compound	space group	system	theory	remark	result
CdSbSe2I	C2/m	-	DFT-HSE06	-	shortest distance between two atoms 2.586 Å
AuCu5Sn3Bi3	P3m1, No. 156	neutral Au antisite on the Sn site (site 2 of 3), 36-atom cell, from the pure elements	AM05	doubtful: it includes the strain energy of another functional's geometry	defect formation energy 0.63 eV
Sc4CoZnGa2	R-3m, No. 166	neutral Ga antisite on the Sc site (14-fold site), 32-atom cell	DFT-PBEsol	-	density of states within about 0.4 eV of the Fermi level 0.571 states/eV per atom; spin polarisation near the Fermi level 0.98 %; net spin moment of the cell 1.808 μB; largest spin moment on one atom 1.039 μB
K3H2F	Immm, No. 71	Se substituting for F, 1 in 5	DFT-HSE06	doubtful: differences from other cells or methods may come from unequal k-meshes, smearings or other settings	largest spin moment on one atom 0.725 μB
Ge2AlTaO6	-	2D form	TASK	-	electron affinity 2.59 eV
CaZnO2	P3121, No. 152	(10-10) facet, 11.0 Å film	r²SCAN+D3(BJ)	-	electron affinity 2.18 eV
Ti2NiP	P21/m	-	r²SCAN+rVV10	-	density of states within about 0.2 eV of the Fermi level 0.675 states/eV per atom
ScPdSn	P-62c	Cd substituting for Pd (10-fold site), 1 in 12	r²SCAN+rVV10	doubtful	density of states within about 0.4 eV of the Fermi level 0.329 states/eV per atom
HfZr2Se3Te3	P3m1, No. 156	-	r²SCAN+D3(BJ)	-	lattice constant a 3.856 Å; lattice constant c 19.57 Å
copper(III) oxide (Cu2O3)	Cmmm, No. 65	Cd substituting for Cu (site 2 of 3), 1 in 12	r²SCAN+rVV10	-	density of states within about 0.4 eV of the Fermi level 0.432 states/eV per atom; spin polarisation near the Fermi level -17.64 %; net spin moment of the cell 5.298 μB; largest spin moment on one atom 0.476 μB
Ti5MoMn6	-	(001) film, about 12 Å thick ({110} on the underlying cubic axes), with Hf for the outermost Ti	SOGGA	-	net moment 0.41 μB/atom
ordered In0.75Ga0.125Al0.125N	Cm, No. 8	neutral In vacancy (site 2 of 6), 32-atom cell, from the pure elements	DFT-r2SCAN	-	defect formation energy 6.07 eV
CaCuO2	Cmmm, No. 65	(110) facet, 18.9 Å film	DFT-PBEsol	-	density of states within about 0.2 eV of the Fermi level 0.516 states/eV per atom
MoCrAs2P2	Cm, No. 8	-	HSEsol	-	density of states within about 0.4 eV of the Fermi level 0.145 states/eV per atom; energy of mixing from MoCrAs4 and MoCrP4 in the Cm structure 16.55 meV/atom
YSeF	P21/m	P substituting for Se (site 1 of 4), 12.5% P	RS-DDH	-	calculated widest gap near the Fermi level 1.717 eV; calculated gap between filled and empty levels 0.000 eV
Ca2Cu2PAs	P-6m2	-	DFT-PBEsol	-	density of states within about 0.4 eV of the Fermi level 0.233 states/eV per atom